DFT results

AlAu (P21/m, No. 11), Au vacancy (VAu), Wyckoff multiplicity 2, site symmetry m, lowest such form found, β = 92° by RPBE + dilute-defect thermodynamics (remark: the same calculation in r2SCAN missed its lab check on diffusion in compounds) → effective defect formation energy E_f,eff from the local Arrhenius slope of concentration at 300 °C, stoichiometric compound 0.65 eV, E_f^eff (300 °C, 0.2 at.% excess Al) 0.30 eV, E_f^eff (300 °C, 0.2 at.% excess Au) 1.21 eV